DFT results

According to r2SCAN+rVV10, CsScGeS4 (I222, no. 23) has a net magnetization of 0.0 μB per atom.